Calculated properties

reaction Rh(chd)* → Rh* + chd* on Rh(111), chd: 1,3-cyclohexadiene / rev-vdW-DF2 (remark: DFT didn't follow the whole path) / TS Rh···C distance (bond cleavage): 2.09 Å / absolute value of the transition-state imaginary frequency, frozen slab: 58 cm-1 / net Bader charge on the adsorbate in the activated complex: 0.18 e / ZPE correction to the forward barrier: -0.07 eV